With HSE12s, we obtain for PtAg5 in P-62m a D(E) averaged from about 0.2 eV below to about 0.2 eV above E_F of 0.268 states/eV per atom.
With LDA, we obtain for In4AlSb5 in Imm2 an enthalpy of formation of -0.1 eV/atom.